We ran HSE06 on a neutral Mn vacancy in MnPt4Pd3 in I4/mmm (32-atom cell, from the pure elements) (remark: doubtful: it includes the strain energy of another functional's geometry) and found that its formation energy is 3.50 eV.
We ran r²SCAN on a neutral potassium vacancy defect (3-fold site) in K₇NbAs₄ in Pmn2₁, no. 31 (24-atom cell, from the pure elements) and found that its formation energy is 1.37 eV.
When a neutral hydrogen interstitial defect in Sr₂Zn₃Al₄Si in P4̄m2, no. 115 (30-atom cell, from the pure elements) is calculated with PET-OMat-S (machine-learned potential), the formation energy is 0.22 eV.
When a neutral germanium vacancy defect in Y₃AgAl₃Ge₂ in P31m, no. 157 (27-atom cell, from the pure elements) is calculated with r²SCAN, the formation energy is 2.29 eV.
We ran rev-vdW-DF2 on a neutral gold vacancy defect in BaAuIn₂Ge in I4mm, no. 107 (25-atom cell, from the pure elements) (remark: doubtful: it includes the strain energy of another functional's geometry) and found that its formation energy is 1.26 eV.
When neutral tantalum on the selenium site (next to 1 Sn and 2 Ta) in HfTa₂SnSe₈ in P2/m, no. 10 (36-atom cell, from the pure elements) is calculated with optB88-vdW (remark: doubtful: it includes the strain energy of another functional's geometry), the formation energy is 2.40 eV.
When neutral tellurium on the tungsten site (next to 6 Se) in TaWSe₃Te in P3m1, no. 156 (36-atom cell, from the pure elements) is calculated with r²SCAN (remark: doubtful: it includes the strain energy of another functional's geometry), the formation energy is 3.99 eV.
We ran HSE06 on a neutral cadmium vacancy defect (site 3 of 3) in Cd₃B₂O₆ in P1̄, no. 2 (44-atom cell, from the pure elements) (remark: doubtful: it includes the strain energy of another functional's geometry) and found that its formation energy is 5.93 eV.
When a neutral nickel vacancy defect (next to 11 Ni and 1 Sb) in Ni₈Sb in I4/mmm, no. 139 (27-atom cell, Ni-rich) is calculated with HSE06 (remark: doubtful: it includes the strain energy of another functional's geometry), the formation energy is 0.55 eV.
We ran r²SCAN on neutral calcium on the gold site in Ca₂Pd₃Au in R3̄m, no. 166 (24-atom cell, from the pure elements) and found that its formation energy is 1.47 eV.
We ran r²SCAN on a neutral Ti-on-Cu antisite in Heusler TiCu2In in Fm-3m (32-atom cell, from the pure elements) and found that its formation energy is 0.77 eV.
We ran r²SCAN on a neutral phosphorus vacancy defect (site 5 of 5) in In₄Ga₂P₅As in Cm, no. 8 (36-atom cell, from the pure elements) and found that its formation energy is 3.10 eV.
We ran LDA on a neutral selenium vacancy defect (site 1 of 5) in In₇GaTe₃Se₅ in P3m1, no. 156 (48-atom cell, from the pure elements) (remark: doubtful: it includes the strain energy of another functional's geometry) and found that its formation energy is 2.63 eV.
When a neutral N vacancy (site 1 of 4) in Sn3Si3N8 in C2 (28-atom cell, from the pure elements) is calculated with mBEEF (remark: doubtful: it includes the strain energy of another functional's geometry), the formation energy is 1.93 eV.
When a neutral aluminum vacancy defect (next to 4 Sb) in Ga₅Al₃As₂Sb₆ in Pm, no. 6 (32-atom cell, from the pure elements) is calculated with HSE06 (remark: doubtful), the formation energy is 2.91 eV.
We ran r²SCAN on a neutral Pd vacancy in PdCuSn4 in Fmmm (24-atom cell, from the pure elements) and found that its formation energy is 1.25 eV.
When a neutral yttrium vacancy defect (site 1 of 2) in Y₂ScInN₄ in C2/m, no. 12 (32-atom cell, from the pure elements) is calculated with r²SCAN, the formation energy is 9.70 eV.
When a neutral Ba interstitial in Ba5SnS6 in C2/m (36-atom cell, from the pure elements) is calculated with r²SCAN, the formation energy is -0.58 eV.
When a neutral nitrogen vacancy defect (site 2 of 3) in Hf₅MoN₆ in P6̄m2, no. 187 (48-atom cell, from the pure elements) is calculated with PET-OMAD-S (machine-learned potential), the formation energy is 3.47 eV.
When a neutral hydrogen interstitial defect in BaPdSbO₆ in P312, no. 149 (27-atom cell, from the pure elements) is calculated with TM (remark: doubtful: it includes the strain energy of another functional's geometry), the formation energy is -1.90 eV.
When a neutral platinum vacancy defect (site 3 of 4) in Nb₂Pt₉Al in P4/mmm, no. 123 (24-atom cell, from the pure elements) is calculated with r²SCAN, the formation energy is 1.93 eV.
We ran TM on a neutral carbon interstitial defect in Mg₃IrZn₈ in Cm, no. 8 (36-atom cell, from the pure elements) (remark: doubtful: it includes the strain energy of another functional's geometry) and found that its formation energy is 2.98 eV.
We ran r²SCAN on a neutral hafnium vacancy defect in HfTiN in P3m1, no. 156 (27-atom cell, from the pure elements) and found that its formation energy is 3.67 eV.
We ran PET-OMat-S (machine-learned potential) on a neutral Pt vacancy (site 3 of 4) in YZr2Pt9 in P4/mmm (24-atom cell, from the pure elements) and found that its formation energy is 2.22 eV.